First-principles data

## orthorhombic B3Ba3ClO9Pb2 (C2221, No. 20)
r2SCAN results
electrons per atom (filled shells, Ba 5p): 5.9
band centre from the valence band top (filled shells, Ba 5p): -11.27 eV
electrons per atom (filled shells, Pb 6s): 1.8
band centre from the valence band top (filled shells, Pb 6s): -5.68 eV
electrons per atom (filled shells, Pb 6p): 1.0
band centre from the valence band top (filled shells, Pb 6p): -3.21 eV

## hexagonal BePaPt (P63/mmc, No. 194)
r2SCAN results
electrons per atom (filled shells, Pa 6d): 3.0
band centre from the Fermi level (filled shells, Pa 6d): -3.25 eV
electrons per atom (filled shells, Pa 5f): 1.6
band centre from the Fermi level (filled shells, Pa 5f): -1.37 eV
electrons per atom (filled shells, Pt 5d): 8.6
band centre from the Fermi level (filled shells, Pt 5d): -4.41 eV